DFT results

## S occupying Ni sites at a symmetric tilt boundary in CsCl-type NiAl (Σ = 5, boundary plane (210), tilt axis [001]), solute coverage of 1.36 nm⁻²
PBEsol results
remark: not checked against measurements
E_seg at the most stable site vs. the same site type in bulk NiAl (negative if bound): -1.33 eV